[optB88-vdW] SnPt2S2Se4 in C2/m, sheet, 2 layers: calculated bandgap = 1.08 eV
[LDA] tetragonal BCaRu in P4/nmm, no. 129: calculated bandgap = 0.00 eV
[GGA-PBEsol] triclinic Al6Co in P-1, no. 2: calculated bandgap = 0.00 eV
[HSE06] IrPt, (001) film, about 8 Å thick: calculated bandgap = 0.00 eV
[HSE06] orthorhombic Br3K2Tl in Immm, no. 71, (100) slab, 9.3 Å film: calculated bandgap = 4.36 eV
[HSE06] Ag2Al in C2/c, (001) surface, 6.9 Å film: calculated bandgap = 0.00 eV
[HSE06] Pt2SeS in P42: calculated bandgap = 1.09 eV
[HSE06] monoclinic AsGa2In3Sb4 in Cm, no. 8, (010) slab, 8.9 Å film: calculated bandgap = 1.28 eV